DFT results

1. reaction SiH4* + F* → SiH3* + HF* on Rh(111) precovered with 11.9 F per nm², in-plane cell area 1.01 nm²: rev-vdW-DF2 (remark: this method missed its lab check on clean surfaces' barriers; it may split as it lands; a lower path, on which other bonds change too, may exist) activation barrier from the separately adsorbed reactants 0.89 eV
2. CH3 on the Si-precovered (14.5 atoms nm⁻²), Si-terminated tetragonal WSi2(112) surface, in-plane cell area 1.24 nm²: RPBE//rev-vdW-DF2 (remark: the same calculation in rev-vdW-DF2 missed its lab check on clean surfaces; the surface itself rearranges; an adsorbed state may be short-lived; the search may have missed a lower arrangement of the layer) adsorption energy (negative if bound) -2.69 eV, change in adsorption energy from the clean surface (positive if weaker) -0.15 eV
3. diffusion of the interstitial B along the Σ5 (210)[001] symmetric tilt grain boundary in L12 Al3Sc: DFT-r2SCAN (remark: not checked against measurements) segregation energy from the same defect in bulk Al3Sc (negative if bound) -0.89 eV
4. hydroxylated α-Al2O3(0001), with 15.3 bridging OH per nm², reaction O-H* + ZrBr4 → O-ZrBr3* + HBr (first ligand exchange), 1.37 nm² cell: HSE06-D3(BJ)//r2SCAN+rVV10 calculated gap of the thin slab with its surface states (before the step) 5.65 eV, highest occupied level of the slab (before the step, relative to vacuum) -6.32 eV, lowest unoccupied level of the slab (before the step, relative to vacuum) -0.67 eV, calculated gap of the thin slab with its surface states (after the step, with any gaseous product gone) 4.99 eV, highest occupied level of the slab (after the step, with any gaseous product gone, relative to vacuum) -7.79 eV, lowest unoccupied level of the slab (after the step, with any gaseous product gone, relative to vacuum) -2.80 eV
5. bare GaAs(110), reaction Al(CH3)3(g) → Al(CH3)2* + CH3* (dissociative adsorption; Al(CH3)2 goes to the Ga atom and CH3 to the As atom) at two top atoms that face each other across a trough (bare Ga and bare As), A = 1.35 nm² per surface cell: RPBE//r2SCAN+rVV10 (remark: r2SCAN+rVV10 missed its lab check on barriers) activation barrier (from the adsorbed state) 2.04 eV, transition-state energy (relative to the separated reactants) 2.04 eV, reverse barrier 1.08 eV
6. gas-phase reaction [Lu(OMe)3]2 → 2 Lu(OMe)3: a collision-limit estimate on r2SCAN-D4//PBE0-D3(BJ) (remark: not checked against measurements) log10 of an upper bound on the high-pressure rate constant in s⁻¹ (200 °C) -11.9, log10 of an upper bound on the high-pressure rate constant in s⁻¹ (300 °C) -6.4, log10 of an upper bound on the high-pressure rate constant in s⁻¹ (400 °C) -2.5
7. hydroxylated α-cristobalite SiO2(101) (4.9 OH/nm², single silanols), etch step (*NH)2(*O)SiF + HF(g) + HF(g) → (*NH)2SiF2 + *OH + HF(g) (HF breaking the Si-O back bond, with a second HF as the proton's relay; NH in place of two of the site's O neighbours), simulation cell of 1.63 nm²: r2SCAN+rVV10 highest occupied level of the slab (before the step, relative to vacuum) -7.33 eV, lowest unoccupied level of the slab (before the step, relative to vacuum) -1.48 eV, highest occupied level of the slab (after the step, with any gaseous product gone, relative to vacuum) -7.12 eV, lowest unoccupied level of the slab (after the step, with any gaseous product gone, relative to vacuum) -1.36 eV
8. In-Ga-Zn oxide (amorphous, 1:3:2 metal atomic ratio), O atom (bonded to 2 Ga and 1 Zn; 2.73 Å from the defect) at an O vacancy with one H 2.5 Å away (charge -1; as H on metal; the missing O was bonded to 2 In, 1 Ga and 1 Zn; the metals nearest to the vacant site are In at 1.8 Å, In at 1.9 Å, Ga at 2.3 Å, Zn at 2.5 Å and Zn at 3.7 Å): LAK on r2SCAN geometries (remark: such values missed their lab check; a learned potential made the glass; metals trap two of the electrons, and in HSE06 such forms are almost never as stable as charge +1) quadrupole coupling C_Q of ¹⁷O -3.30 MHz